According to r2SCAN+rVV10, AgCdCl4 (P2_1/c) has an avg. Bader charge (Ag) of 0.84 e, an avg. Bader charge (Cd) of 1.21 e and an avg. Bader charge (Cl) of -0.51 e. At the r²SCAN level, VMoRh (P4/nmm) shows an avg. Bader charge (V) of 1.02 e, an avg. Bader charge (Mo) of -0.18 e and an avg. Bader charge (Rh) of -0.84 e. At the r²SCAN level, TaGeSi (P4/nmm) shows an avg. Bader charge (Ta) of 1.09 e, an avg. Bader charge (Ge) of -0.60 e and an avg. Bader charge (Si) of -0.49 e. According to r²SCAN, Y2Rh5Sb3 (Cmc2_1) has an avg. Bader charge (Y) of 1.71 e, an avg. Bader charge (Rh) of -0.69 e and an avg. Bader charge (Sb) of 0.02 e. At the r²SCAN level, CaPd4Ga2Al (R-3m) shows an avg. Bader charge (Ca) of 1.42 e, an avg. Bader charge (Pd) of -1.02 e, an avg. Bader charge (Ga) of 0.35 e and an avg. Bader charge (Al) of 1.95 e. According to r²SCAN, Ba3Hf2O5S2 (I4/mmm) has an avg. Bader charge (Ba) of 1.51 e, an avg. Bader charge (Hf) of 2.62 e, an avg. Bader charge (O) of -1.41 e and an avg. Bader charge (S) of -1.37 e. According to r²SCAN, Co2Ni3 (Fdd2) has an avg. Bader charge (Co) of 0.17 e and an avg. Bader charge (Ni) of -0.11 e. At the r2SCAN+rVV10 level, YAlTe2 (Pm) shows an avg. Bader charge (Y) of 1.71 e, an avg. Bader charge (Al) of 0.86 e and an avg. Bader charge (Te) of -1.28 e. At the r²SCAN level, MgHfN2 (I41/amd) shows an avg. Bader charge (Mg) of 1.72 e, an avg. Bader charge (Hf) of 2.40 e and an avg. Bader charge (N) of -2.06 e. According to r²SCAN, RhPt3 (I4/mmm) has an avg. Bader charge (Rh) of 0.30 e and an avg. Bader charge (Pt) of -0.10 e. At the r2SCAN+rVV10 level, Y6Bi2TeSe3 (C2/m) shows an avg. Bader charge (Y) of 1.68 e, an avg. Bader charge (Bi) of -1.74 e, an avg. Bader charge (Te) of -1.49 e and an avg. Bader charge (Se) of -1.70 e. According to r2SCAN+rVV10, Cs2TlBr5 (Pnma) has an avg. Bader charge (Cs) of 0.85 e, an avg. Bader charge (Tl) of 1.10 e and an avg. Bader charge (Br) of -0.56 e. At the r²SCAN level, Sr2Cu3Sn5 (Ibam) shows an avg. Bader charge (Sr) of 1.39 e, an avg. Bader charge (Cu) of -0.38 e and an avg. Bader charge (Sn) of -0.33 e. At the r²SCAN level, Rb2NaCdF6 (Fm-3m) shows an avg. Bader charge (Rb) of 0.91 e, an avg. Bader charge (Na) of 0.90 e, an avg. Bader charge (Cd) of 1.63 e and an avg. Bader charge (F) of -0.72 e. According to r²SCAN, Ca2MgRh5B2 (P4/mbm) has an avg. Bader charge (Ca) of 1.31 e, an avg. Bader charge (Mg) of 1.55 e, an avg. Bader charge (Rh) of -0.82 e and an avg. Bader charge (B) of -0.03 e. According to r2SCAN+rVV10, C20H20MnN2O8 (P-1) has an avg. Bader charge (N) of -1.35 e, an avg. Bader charge (H) of 0.19 e, an avg. Bader charge (Mn) of 1.57 e, an avg. Bader charge (C) of 0.37 e and an avg. Bader charge (O) of -1.25 e. According to r²SCAN, ScNi2Al3 (P6/mmm) has an avg. Bader charge (Sc) of 1.60 e, an avg. Bader charge (Ni) of -2.79 e and an avg. Bader charge (Al) of 1.33 e. According to r²SCAN, Ti2IrCu (Fm-3m) has an avg. Bader charge (Ti) of 1.46 e, an avg. Bader charge (Ir) of -2.32 e and an avg. Bader charge (Cu) of -0.60 e. According to r²SCAN, YCo2SiB (I4mm) has an avg. Bader charge (Y) of 1.71 e, an avg. Bader charge (Co) of -0.45 e, an avg. Bader charge (Si) of -0.13 e and an avg. Bader charge (B) of -0.68 e. According to r2SCAN+rVV10, KUBr6 (Cc) has an avg. Bader charge (K) of 0.87 e, an avg. Bader charge (U) of 2.26 e and an avg. Bader charge (Br) of -0.52 e. According to r²SCAN, MgNi3In2 (P6/mmm) has an avg. Bader charge (Mg) of 1.53 e, an avg. Bader charge (Ni) of -0.70 e and an avg. Bader charge (In) of 0.29 e. According to r²SCAN, AgAu8Zn6 (R-3) has an avg. Bader charge (Ag) of 0.02 e, an avg. Bader charge (Au) of -0.45 e and an avg. Bader charge (Zn) of 0.60 e. At the r2SCAN+rVV10 level, Rb3Ge2Cl7 (I4/mmm) shows an avg. Bader charge (Rb) of 0.88 e, an avg. Bader charge (Ge) of 1.17 e and an avg. Bader charge (Cl) of -0.71 e. At the r²SCAN level, Sc4GaC2S (P-6m2) shows an avg. Bader charge (Sc) of 1.71 e, an avg. Bader charge (Ga) of -1.08 e, an avg. Bader charge (C) of -2.20 e and an avg. Bader charge (S) of -1.38 e. At the r²SCAN level, CuTaO3 (R-3) shows an avg. Bader charge (Cu) of 0.86 e, an avg. Bader charge (Ta) of 2.91 e and an avg. Bader charge (O) of -1.26 e. According to r²SCAN, La2Co3ZnGe4 (P-4m2) has an avg. Bader charge (La) of 1.51 e, an avg. Bader charge (Co) of -0.31 e, an avg. Bader charge (Zn) of 0.03 e and an avg. Bader charge (Ge) of -0.53 e. According to r²SCAN, La6Ni2Ru (P2_1/c) has an avg. Bader charge (La) of 0.82 e, an avg. Bader charge (Ni) of -1.60 e and an avg. Bader charge (Ru) of -1.74 e. According to r²SCAN, YZnGa2Al (I-4m2) has an avg. Bader charge (Y) of 1.61 e, an avg. Bader charge (Zn) of -0.22 e, an avg. Bader charge (Ga) of -1.35 e and an avg. Bader charge (Al) of 1.30 e. At the r²SCAN level, Ca8Pd5Pt (I-4) shows an avg. Bader charge (Ca) of 1.32 e, an avg. Bader charge (Pd) of -1.71 e and an avg. Bader charge (Pt) of -1.98 e. At the r²SCAN level, La2Ir4AuSn3 (P-4m2) shows an avg. Bader charge (La) of 1.68 e, an avg. Bader charge (Ir) of -1.11 e, an avg. Bader charge (Au) of -0.52 e and an avg. Bader charge (Sn) of 0.54 e. At the r2SCAN+rVV10 level, (HBr)2(Se2Br2) (P1) shows an avg. Bader charge (H) of 0.20 e, an avg. Bader charge (Se) of 0.23 e and an avg. Bader charge (Br) of -0.21 e. According to r²SCAN, YIr12B6 (R-3m) has an avg. Bader charge (Y) of 1.97 e, an avg. Bader charge (Ir) of -0.26 e and an avg. Bader charge (B) of 0.19 e.